Computed values

r2SCAN+rVV10 predicts that KBiCl<sub>6</sub> (P1) has a volume per atom of 29 Å3/atom.

r²SCAN gives Ni<sub>2</sub>Pt<sub>2</sub>Zn<sub>3</sub> (C2/m) a volume per atom of 13 Å3/atom.